Calculated properties

| formula | symmetry | system | method | remark | surface energy [J/m²] |
|---|---|---|---|---|---|
| Ni2GeSi | Pmc21 | (010) surface, 5.8 Å film | DFT-PBEsol | doubtful: it includes the strain energy of another functional's geometry | 2.17 |